At the r2SCAN+rVV10 level, tetragonal AuAgI<sub>2</sub> (P-42m) shows a ρ of 7.08 g/cm3, an energy above the convex hull of competing phases of 23 meV/atom and a cohesive energy of the solid of 2.61 eV per atom.
According to DFT-r2SCAN, EuGeO4H2 (I-42d) has a ρ of 5.38 g/cm3, an energy above the convex hull of competing phases of 27 meV/atom, a cohesive energy of the solid of 4.69 eV per atom and a density of states at the Fermi level of 0.12 per eV per atom.
According to DFT-PBE, hexagonal NbGd<sub>2</sub>B<sub>6</sub> (P6/mmm) has a ρ of 7.84 g/cm3, an energy above the convex hull of competing phases of 7 meV/atom, a cohesive energy of the solid of 6.39 eV per atom and a density of states at the Fermi level of 0.23 per eV per atom.
At the DFT-r2SCAN level, monoclinic Be<sub>2</sub>MgLa<sub>2</sub>Si<sub>2</sub>O<sub>10</sub> (P2<sub>1</sub>/c) shows a ρ of 4.66 g/cm3, an energy above the convex hull of competing phases of -24 meV/atom and a cohesive energy of the solid of 6.57 eV per atom.
According to DFT-r2SCAN, Na3Al(BO3)2 (P-3) has a ρ of 2.83 g/cm3 and a cohesive energy of the solid of 5.53 eV per atom.
According to DFT-r2SCAN, K2Cr3As3 (Pm) has a ρ of 3.95 g/cm3, a cohesive energy of the solid of 3.04 eV per atom and a density of states at the Fermi level of 0.22 per eV per atom.
At the rev-vdW-DF2 level, orthorhombic BNI (Aem2) shows a ρ of 4.18 g/cm3 and an energy above the convex hull of competing phases of 13 meV/atom.
According to DFT-r2SCAN, Os3Pt (P63/mmc) has a ρ of 22.28 g/cm3, an energy above the convex hull of competing phases of 170 meV/atom, a cohesive energy of the solid of 7.34 eV per atom and a density of states at the Fermi level of 0.77 per eV per atom.